Hf4Ru (I4/m)
functional: optPBE-vdW
theoretical band gap: 0.0 eV

tetragonal As2 Ba1 Na2 Sr1 (P-4m2, tetragonal)
functional: PET-OMAD-S (machine-learned potential)
formation energy per atom: -0.8 eV/atom

tetragonal In1 Mg2 Sn1 Sr1 (I4mm, tetragonal)
functional: DFT (r2SCAN)
wavenumber of the lowest-lying optical phonon at the Brillouin zone centre (negative if imaginary): 73.11 cm⁻¹

Fr2PdH6 (Fm-3m)
functional: DFT-PBEsol
elastic tensor component C44: 5.07 GPa
Hill-averaged Poisson ratio: 0.327
longitudinal sound speed in the polycrystalline material: 1.986 km/s
shear sound speed (polycrystalline): 1.007 km/s
Debye temperature from elastic constants: 122.9 K

orthorhombic Ba1 Ca1 O4 Sr2 (Cmmm, orthorhombic)
functional: DFT (LDA)
theoretical lowest direct band-gap energy E_dir: 2.714 eV

MgCd7SSe7 (P3m1), -0.5% biaxial strain in the (0001) plane
functional: DFT-PBEsol
theoretical lowest direct band-gap energy E_dir: 0.664 eV

tetragonal Be1 Ca2 N2 (I4/mmm, tetragonal)
functional: PET-MAD-S 1.6 (machine-learned potential)
directionally averaged lattice thermal conductivity κ_L at 300 K: 14.04 W m-1 K-1
κ_L perpendicular to c at 300 K: 14.93 W m-1 K-1
κ_L along the c axis at 300 K: 12.26 W m-1 K-1
directionally averaged lattice thermal conductivity at 300 K without isotope scattering: 14.56 W m-1 K-1

Cs2O8IBr (I-4m2), +1% biaxial strain in the (001) plane
functional: r²SCAN+D3(BJ)-ATM
wavenumber of the lowest-lying optical phonon at the Brillouin zone centre (negative if imaginary): -44.18 cm⁻¹
average high-frequency dielectric constant: 2.468
long-wavelength index of refraction (isotropic average): 1.571
birefringence Δn (n_e − n_o): -0.004

C54 titanium disilicide, (100) in-plane biaxial strain of +1.6%
functional: hybrid DFT (HSE06)
average DOS within approximately ±0.2 eV of the Fermi level: 0.298 states/eV per atom

MgPb2SnSe4 (C2/m)
functional: DFT-PBEsol
theoretical band gap: 0.2 eV

monoclinic Br4 Cs2 In1 Tl1 (P2/m, monoclinic)
functional: DFT-PBEsol
mean atomic volume: 40 A^3/atom

monoclinic Cs1 I6 Rb1 Zn2 (Cm, monoclinic)
functional: SevenNet-l3i5 (machine-learned potential)
polycrystalline shear modulus in the Voigt-Reuss-Hill approximation: 2.64 GPa
modulus of elasticity (Hill average): 6.64 GPa
highest Gamma-point phonon wavenumber of the calculated cell: 185.9 cm⁻¹
ΔH_mix relative to CsZnI3 (Cmc21) and RbZnI3 (Cmc21): 0.597 meV per atom
Hill-averaged Poisson ratio: 0.256
longitudinal sound speed in the polycrystalline material: 1.479 km/s